Calculated properties

Q: What does r2SCAN+rVV10 give for an W adatom at a close-packed step edge on W(110) (remark: the slab's magnetism may be an artefact)?
A: The nearest-neighbour distance to W at the foot of the step is 2.42 Å, the Bader charge at the foot of the step is -0.19 e and the absolute value of the Hirshfeld magnetic moment at the step's foot is 0.00 Bohr magnetons.